{"formula": "SnSiO4", "sg": "C2/m", "xc": "r²SCAN", "conduction-band effective mass [m_0]": 0.55}
{"formula": "CdPbSTe", "sg": "R3m", "xc": "r²SCAN", "conduction-band effective mass [m_0]": 0.20}